Sr2ZnCd3Ge2Si2 (space group C2)
functional: r²SCAN+SOC
remark: doubtful: it includes the strain energy of another functional's geometry
E_form: -0.31 eV atom⁻¹

Li2RbPS4 (space group I-42m)
functional: r²SCAN+D4
E_form: -1.17 eV atom⁻¹